r2SCAN+rVV10 predicts that a surface O atom (bonded to 2 Al, and to Si of the adsorbate; 0.2 Å above the adsorbate-free surface's top heavy atom) beside reacted SiMeCl3 (split into CH3Cl2Si (on Al and O) and Cl (on Al)) on bare, unpassivated (0001) surface of the α polymorph of Al2O3 (areal coverage of 0.73 per square nanometer) (remark: other products may be lower) has a d_min(O–Al) of 1.88 Å, a longest O-Al bond distance of 1.95 Å and a r(O_surf–Si_ads) of 1.65 Å.